Crystal & Space group & System & Method & Remark & Result \\
\hline
rhombohedral Zn3Mg2Se2Te3 (11-20) surface & R3m & 4.3 Å slab & LDA & doubtful: it includes the strain energy of another functional's geometry & surface energy 0.41 J/m2 \\
tetragonal Sn2Ir2Ba (101) surface & I4/mmm & 12.5 Å slab & HSE06 & doubtful: it includes the strain energy of another functional's geometry & surface energy 1.02 J/m2 \\
Hf3FeN & Cmcm & Al substituting for Fe, 1 in 6 & PBEsol & - & substitution energy 0.13 eV \\
VGa3 & I4/mmm & Al substituting for Ga (site 2 of 2), 1 in 27 & HSE06 & - & substitution energy -0.28 eV \\
monoclinic Nb2Ta2Ti3N7 & Cm & neutral tantalum monovacancy (site 1 of 2), 42-atom host supercell & HSE03 & - & density of states within about 0.4 eV of the Fermi level 0.331 states/eV per atom \\
hexagonal YHBrI & P6_3mc & 2D sheet, number of layers: 2 & HISS & doubtful & electron affinity 2.29 eV \\
Y3CuSiS7 & P63 & As substituting for S (site 2 of 3), 1 in 14 & DD-r2SCANH & - & calculated widest gap near the Fermi level 1.286 eV; calculated gap between filled and empty levels 0.895 eV; net spin moment of the cell 1 μB; largest spin moment on one atom 0.283 μB \\
YPd2Au8 & - & (100) film, about 7 Å thick (on the ordered crystal's own axes), with Ag for the outermost Au & HISS & doubtful & work function 4.56 eV \\